Calculated properties

B3LYP-D4/C-PCM with no outer waters predicts that aqueous [HfF5(H2O)2]⁻ (pentagonal bipyramidal, singlet) has a min. bond length (Hf-F) of 2.021 Å, a longest Hf–F bond of 2.056 Å and a d(Hf–OH2) of 2.353 Å.